Crystal & Symmetry & System & Functional & Remark & Result \\
\hline
W3TiV2C6 & P3m1 & - & PET-OMAD-S (machine-learned potential) & without LO-TO splitting & highest phonon wavenumber at q = 0 (without LO–TO splitting) 723 cm⁻¹ \\
MgZn5O6 & P-3m1 & -0.5% uniaxial strain along [0001] & mBEEF & - & energy difference ΔE with respect to the unstrained lattice -0.020 meV per atom; uniaxial normal stress (compression negative) -1.143 GPa \\
TaRuCoZn & F-43m & - & RPA@r²SCAN & - & formation enthalpy -0.3 eV atom⁻¹ \\
TaRuSb & F-43m & - & r2SCAN & - & mean atomic volume 19 A^3/atom \\
TaRhNi2 & I-4m2 & - & PBEsol & doubtful & electron-phonon coupling constant λ 0.253 \\
Ti2ZnPb & P4/mmm & - & PBEsol & - & compression modulus 111 GPa \\
PbCdSnS3 & P3m1 & - & r2SCAN & - & lowest zone-center optical phonon frequency (negative if imaginary) 40.53 cm⁻¹ \\
CaZnGa2Al & I-4m2 & - & HSE06 & - & lowest zone-center optical phonon frequency (negative if imaginary) 89.63 cm⁻¹ \\